First-principles data

CsKF2 (P4/mmm) by HSEsol -> calculated smallest direct gap 7.026 eV
WMoN2 (P-6m2), (0001) biaxial strain, ε = +1% by PBE -> volume 10.4 Å³/atom
MoP (P-6m2), -2.4% biaxial strain in the (0001) plane by PET-MAD-S 1.6 (machine-learned potential) -> energy relative to the unstrained cell 18.36 meV/atom, mean in-plane stress, positive in tension -8.715 GPa
NbMoSe2S2 (P3m1), 40% unlike-species pairs, P3m1 ordering by PBE+D3(BJ) -> calculated band gap 0.00 eV
GeSiO4 (Cc) by mBJ -> mean electron effective mass 0.67 m_e
Mo4S6SeTe (Pm) by PET-MAD-S 1.6+D3(BJ) (machine-learned potential) (remark: without LO-TO splitting) -> highest zone-center phonon frequency 434 cm-1
rock salt ScAs by r2SCAN (remark: without LO-TO splitting) -> highest zone-center phonon frequency 232 cm-1
SnSi4Ge5 (I-4) by r2SCAN -> hole mass (harmonic mean over directions) 0.139 m_e